DFT results

r²SCAN+rVV10 run on Sc₂Ca₂O₅ in P3̄m1 finished: average volume per atom = 12.4 Å³/atom
r²SCAN run on MoNb₂TiC₄ in P2₁/m finished: average volume per atom = 10.8 Å³/atom